Computed values

r²SCAN+rVV10 gives the reaction PhNMe2 → C8H10N* + H* (by C-H scission; PhNMe2 = N,N-dimethylaniline) on bare Ru(0001) surface (slab cell with a surface area of 1.01 nm²) a partial charge of the reacting C atom at the transition state from Bader analysis of 0.16 e and a partial charge of the reacting H atom at the transition state from Bader analysis of 0.01 e.